First-principles data

| formula | space group | case | method | remark | result |
|---|---|---|---|---|---|
| beta-Si3N4 | P63/m | B on Si's site next to C on Si's site, net spin 1 μB at charge 0 and 0 μB at charge -1, in a metastable form at charge 0 | DD-r²SCAN + one-dimensional multiphonon theory with HSE06 coupling | the pair isn't bound at some charges; from an extrapolated curve; near or past the s-wave limit, so it only shows fast capture; such values missed their lab check badly, and real capture can be far faster | direct non-radiative multiphonon capture cross-section for holes at 300 K, defect initially in charge state -1 4.5e-14 cm² |
| amorphous In-Zn-O with In:Zn = 1:2 | - | O atom (bonded to 2 In and 2 Zn at 1.93 to 2.23 Å) (the higher in coupling of 2 such), defect-free, quenched sample 7 | HSE06 on r²SCAN geometries | such values missed their lab check; a learned potential made the glass; the sign means little, as η is near 1 | ¹⁷O quadrupolar coupling constant C_Q 3.22 MHz |
| MgCp2 adsorbed on hydroxylated β-Ga2O3(010), with 5.8 terminal OH and 5.8 bridging OH per nm² | - | coverage 0.73 per nm², intact | HSE06-D3//r²SCAN+rVV10 | not checked against measurements; partly dissociated, with a bond stretched by over 18% | E$_{ads}$ (negative for stable adsorption) -1.80 eV |
| initially bare Y$_{2}$O$_{3}$(111) slab in the bixbyite structure with 6.2 O/nm² removed and 2 Br added in place of each | - | 1.94 nm² cell | rev-vdW-DF2//r²SCAN+rVV10 | a rebuilt layer, which a real surface needn't reach | ΔV$_{vac}$ relative to the unmodified surface, referenced to the bulk-like potential in the slab interior 2.22 eV |
| amorphous In-Ga-Zn oxide (In:Ga:Zn = 1:4:1) | - | O atom (bonded to 1 In and 2 Ga; 3.98 Å from the defect) at interstitial H (charge -1; as H on metal; nearest metals In at 1.8 Å, In at 3.0 Å, Ga at 3.1 Å, Ga at 3.2 Å and Ga at 3.2 Å) | HSE06 on r²SCAN geometries | such values missed their lab check; a learned potential made the glass; usually not the lowest form at this charge; includes a lasting rearrangement of the glass | ¹⁷O quadrupolar coupling constant C_Q 6.90 MHz |
| cubic MgAl$_{2}$O$_{4}$ (magnesium aluminate) | Fd$\bar{3}$m, cubic | spinel structure, in tension along [100], other stresses relaxed | RPBE | the same calculation in r2SCAN missed its lab check; in r2SCAN an instability sets in before the peak | ideal tensile strength σ$_{ideal}$ at the first Cauchy stress maximum 19.4 GPa |
| orthorhombic Ni$_{2}$Si (dinickel silicide) | Pnma, orthorhombic | Ru$_{\mathrm{Ni}}$, the lowest of the inequivalent sites, rich limits set by the pure elements or spontaneous vacancies, ignoring other compounds | optB86b-vdW on r²SCAN geometries | not checked against measurements | dissolution energy of Ru from bulk Ru (Ni-rich) 0.13 eV; dissolution energy of Ru from bulk Ru (Si-rich) -0.68 eV |
| ordered Hf$_{0.5}$Zr$_{0.5}$O$_{2}$ | Pc, monoclinic | Ag$_{\mathrm{Hf}}$, net spin 1 μB at charge 0 and 0 μB at charge -1 | r2SCAN | such values missed their lab check | emission FWHM at 0 K for electron capture in charge state 0 0.48 eV |
| gas-phase ligand-exchange reaction SiH$_{2}$I$_{2}$ + SiF$_{4}$ → SiHFI$_{2}$ + SiHF$_{3}$ | - | - | transition-state theory with Eckart tunneling on ωB97M-V//ωB97X-D3(BJ) | not checked against measurements | log10 of the per-collision reaction probability at 100 °C in the high-pressure limit -29.1; log10 of the per-collision reaction probability at 200 °C in the high-pressure limit -24.0; log10 of the per-collision reaction probability at 300 °C in the high-pressure limit -20.7; log10 of the per-collision reaction probability at 400 °C in the high-pressure limit -18.4 |
| an α-In2Se3-type monolayer of AlGaTe3 (Te-Al-Te-Ga-Te from the bottom) | - | relaxed from a polar start, fourfold metal below and sixfold above | LDA | not checked against measurements; rough, as the gap is nearly or fully closed; the polar form is unstable; another form is lower than the polar one | E$_{v}$ vs. top-surface vacuum level -5.271 eV; E$_{CBM}$ − E$_{vac}$ (top side) -5.212 eV |
| zinc-blende gallium arsenide | - | Co$_{\mathrm{i}}$, charge +1, spin 1, about Td symmetry, nucleus: Ga with 4 As at 2.41 to 2.49 Å and 1 Co at 2.57 Å, 2.57 Å from the atom with the most spin, mean of 4 alike | PBEsol on HSE06 geometries | the isotropic part lacks core polarization | isotropic hf interaction constant a of ⁶⁹Ga -8.74 MHz; axial hyperfine coupling constant b of ⁶⁹Ga (with A∥ = a + 2b) -1.74 MHz |
| BN | F-43m | interstitial Mo, in the lowest form on its migration path | r2SCAN | a rival form or path lies close; not checked against measurements | V$_{rel}$ (q = +2, E$_{F}$ = VBM) 24.8 Å3; relaxation volume (charge state +2, electron reservoir at the CBM) 25.9 Å3 |
| amorphous Ga-Zn-O with Ga:Zn = 5:1 | - | Ga atom (bonded to 4 O; 2.83 Å from the defect) at interstitial H (charge -1; as H on metal; nearest metals Ga at 1.6 Å, Ga at 2.6 Å, Ga at 2.7 Å, Ga at 2.8 Å and Zn at 2.9 Å) | r2SCAN | such values missed their lab check; a learned potential made the glass; usually not the lowest form at this charge | C_Q (e²qQ/h) of ⁷¹Ga 5.5 MHz; asymmetry parameter of the nuclear quadrupole interaction 0.80 |
| coherent, periodic multilayer of rock-salt-type MgO and ZnO with layers parallel to (110) | - | 2 and 1 cation planes in turn, stress-free, space group Immm | HSE06 on r²SCAN+rVV10 geometries | not checked against measurements | calculated electronic band gap 4.83 eV |
| N$_{2}$H$_{4}$ adsorbed on C$_{6}$H$_{6}$-precovered Mo(110) with 1.1 C$_{6}$H$_{6}$ per nm² | - | 1.75 nm² cell | RPBE//rev-vdW-DF2 | the same calculation in rev-vdW-DF2 missed its lab check on clean surfaces | adsorption energy (negative values indicate binding) -0.63 eV |
| Re/GaN(10$\bar{1}$0) (single adatom, bare surface) | - | unreacted with the surface | HSE06+D3(BJ)//r²SCAN+rVV10 | the same calculation in r2SCAN+rVV10 missed its lab check; rests on an intact structure that is metastable against reacting with the surface | energy released on adsorbing a free atom from vacuum (positive if exothermic) 2.86 eV |
| gaseous PH2(OiPr) | - | name: isopropoxyphosphine | binary-encounter-Bethe (BEB) theory on G0W0 levels//ωB97X-D3(BJ) | not checked against measurements | ⟨σ$_{ion}$ v⟩ for Maxwellian electrons at kT_e = 2 eV 3e-16 m³/s; ⟨σ$_{ion}$ v⟩ for Maxwellian electrons at kT_e = 3 eV 2.6e-15 m³/s; ⟨σ$_{ion}$ v⟩ for Maxwellian electrons at kT_e = 5 eV 1.8e-14 m³/s; ⟨σ$_{ion}$ v⟩ for Maxwellian electrons at kT_e = 10 eV 9.8e-14 m³/s |
| amorphous multicomponent oxide with In, Ga and Zn cations in a mole ratio of 2:3:1 | - | Ga atom (bonded to 4 O; 3.10 Å from the defect) at interstitial H (charge -1; as H on metal; nearest metals Ga at 1.6 Å, In at 2.0 Å, Zn at 3.0 Å, Ga at 3.1 Å and In at 3.5 Å) | r2SCAN | such values missed their lab check; a learned potential made the glass; usually not the lowest form at this charge; includes a lasting rearrangement of the glass | C_Q (e²qQ/h) of ⁷¹Ga 11.3 MHz; asymmetry parameter of the nuclear quadrupole interaction 0.37 |
| amorphous In-Ga-O with In:Ga = 1:2 | - | In atom (bonded to 6 O; 4.00 Å from the defect) at an O vacancy holding one H (charge -1; as H on metal; the missing O was bonded to 1 In and 2 Ga; nearest metals Ga at 1.8 Å, In at 2.1 Å, Ga at 2.4 Å, In at 3.0 Å and Ga at 3.6 Å) | r2SCAN | not checked against measurements; a learned potential made the glass; it may ionize in a larger cell; metals trap two of the electrons, and in HSE06 such forms are almost never as stable as charge +1; without the cell's charged background, about 0.2 eV higher per unit of positive charge; with the core hole its sign may differ | initial-state In 1s core-level binding energy shift relative to the In average in the defect-free film -0.35 eV; ΔE$_{B}$(In 1s, initial state) with respect to the same site in the defect-free cell 0.08 eV |
| tetragonal strontium titanate | I4/mcm, tetragonal | Ag$_{\mathrm{Ti}}$, net spin 1 μB at charge 0 and 2 μB at charge -1 | HSE06 | one charge is never the lowest (negative U); the carrier changes its orbital on the way; depends on the cell's size; may include a distortion of the host itself; such barriers missed their lab check, and real ones can be far lower | classical electron capture barrier at charge 0 from the configuration coordinate diagram 0.32 eV; Marcus barrier for electron capture in charge state 0 0.43 eV; Marcus hole-capture barrier, q = -1 0.01 eV |
| amorphous In-Zn oxide (In:Zn = 2:1) | - | mean spectrum of 8 random O atoms, defect-free, quenched sample 7, 1 eV broadening, energy scale calibrated to ZnO's measured peak | LAK with a full core hole on r²SCAN geometries | such values missed their lab check; a learned potential made the glass | O K-edge absorption threshold (taken at a cross-section of 0.25 Mb) 531.44 eV; E$_{centroid}$ (O K-edge XAS, 528–548 eV) 538.24 eV; energy of the 1st of 2 peaks in the oxygen K-edge X-ray absorption spectrum 533.4 eV; O K-edge XAS peak position (peak 2 of 2) 536.6 eV |
| sphalerite zinc telluride | - | Fe$_{\mathrm{i}}$ | r²SCAN+rVV10 with HSE06 band edges | a lower state may be missing; the guest may have taken a host atom's site; such peaks were too low in GaN | emission peak energy for radiative hole capture in charge state 0 1.12 eV |
| gaseous GeCl2(NEtMe) | - | name: dichloro(ethylmethylamido)germanium | G0W0@ωB97X-D3(BJ)//ωB97X-D3(BJ) | not checked against measurements | E$_{B}$ of occupied level 7 (numbered from the HOMO, degenerate levels grouped) 12.2 eV; E$_{B}$ of occupied level 8 (numbered from the HOMO, degenerate levels grouped) 12.5 eV; E$_{B}$ of occupied level 9 (numbered from the HOMO, degenerate levels grouped) 12.6 eV; E$_{B}$ of occupied level 10 (numbered from the HOMO, degenerate levels grouped) 13.0 eV; E$_{B}$ of occupied level 11 (numbered from the HOMO, degenerate levels grouped) 13.1 eV; E$_{B}$ of occupied level 12 (numbered from the HOMO, degenerate levels grouped) 13.4 eV |
| α-cristobalite SiO$_{2}$(101) surface with 4.9 single silanol groups/nm² | - | reaction O-H* + Sn(iPr)(NMe2)3 → O-Sn(iPr)(NMe2)2* + HNMe2 (first ligand exchange), 1.63 nm² cell | rev-vdW-DF2//r²SCAN+rVV10 | not checked against measurements | energy of adsorption of the unreacted species (exothermic taken as negative) -1.33 eV; energy of reaction ΔE$_{r}$ at the most favourable site studied (reactants and products both separated) -1.55 eV |
| gaseous MoO(CH3O)3Cl | - | - | ωB97X-D3(BJ) | - | electric dipole moment 4.03 D |
| Zn-doped SiGe (F-43m, 3.7×10²⁰ cm⁻³, 1.56% of Ge sites substituted) | - | ordered alloy, periodic array of neutral dopants, at the undoped r2SCAN lattice, no spin-orbit coupling | r2SCAN | the same calculation in HSE06 missed its lab check; the mass is rough, as the band is strongly mixed | hole effective mass from the plasma frequency 0.354 m_e; bare free-carrier plasmon energy 1.69 eV |
| diamond (carbon) | - | Y$_{\mathrm{C}}$, charge +2, spin 3/2, about C3v symmetry, nucleus: C with 4 C at 1.51 to 1.57 Å and 1 Y at 2.39 Å, 1.51 Å from the atom with the most spin, mean of 3 alike | r²SCAN on HSE06 geometries | the ground state is unsure; in a test radical the isotropic part was over 25% off the all-electron value | isotropic HFCC for ¹³C -3.70 MHz; anisotropic ¹³C HFC A$_{aniso}$ (A∥ = A$_{iso}$ + 2A_aniso) 0.88 MHz |
| gas-phase reaction SiH3Ph → SiH2 + C6H6 | - | - | transition-state theory on PBE0-D3(BJ) | not checked against measurements | log10 k∞ (s⁻¹) at 200 °C -16.1; log10 k∞ (s⁻¹) at 300 °C -10.9; log10 k∞ (s⁻¹) at 400 °C -7.3 |
| bare TiN(100) | - | ordered monolayer of the phosphonic acid C6H2F5O3P (R-PO(OH)2 → RPO3H* + ½ H2, R = pentafluorophenyl), 3.2 molecules per nm², 2 per cell | rev-vdW-DF2 | this kind of calculation missed its lab check | height of the monolayer's topmost atom above that of the uncoated surface, excluding hydrogen atoms 7.9 angstrom |
| initially clean Ag(111) after adsorption of 4.6 S atoms per nm² | - | 0.86 nm² cell | r²SCAN+rVV10 | a rebuilt layer, which a real surface needn't reach | ⟨q$_{Bader}$⟩ before modification, lifted surface Ag bonded to 2 added S -0.02 e; post-modification mean Bader charge, lifted surface Ag bonded to 2 added S 0.38 e; avg. d(Ag–Ag) of intact backbonds before modification (lifted surface Ag bound to 2 added S) 2.882 angstrom; final (post-modification) average length of the surviving Ag–Ag back bonds of a lifted surface Ag that has gained 2 S from the added atoms 2.759 angstrom |
| interstitial H near the interface of HfSiO4 on Si(001) | - | 4.1 Å into the amorphous HfSiO4 from interface 2, the lower (001) face of Si against HfSiO4, bonded to 1 O at charge +1, bonded to 1 Hf + 1 Si at charge -1, Fermi level at the VBM of Si, against H2 molecules | HSE06 | one site in one model; not checked against measurements | formation energy for a defect charge of -1 1.64 eV |
| the reaction CH3I* → CH3* + I* on Si/Ti-terminated C54-TiSi2(131) (axes a < b < c) | - | - | optB88-vdW//rev-vdW-DF2 | the same calculation in rev-vdW-DF2 missed its lab check | barrier height from the adsorbed reactant to the transition state 0.39 eV; apparent activation energy relative to the gas-phase reactant -0.74 eV |